When WO3 (Pm-3m) is measured, the formation enthalpy is -843 kJ/mol (ReO3 type).
Q: What does DFT-PBEsol give for cubic WO$_3$ (Pm$\bar{3}$m)?
A: The formation energy per atom is -2.14 eV/atom.

Task: estimate the Stillinger-Weber (force field) result for a 2D sheet of MoSe$_2$ (uniaxially strained in-plane by +2%, normal to a shortest lattice vector).
Answer: wavenumber of the lowest-lying optical phonon at the Brillouin zone centre (negative if imaginary) 166.2 cm⁻¹

Task: estimate the DFT (LDA) result for trigonal Ge$_2$SbGaTe$_5$ (P3m1) (+3% (0001) biaxial strain).
Answer: V/N 27.5 A^3/atom

Task: estimate the DFT (LDA) result for monoclinic HfZrCl$_8$ (P2) (-0.75% (001) biaxial strain) (remark: doubtful).
Answer: hole effective mass (harmonic mean over directions) 1.821 m_0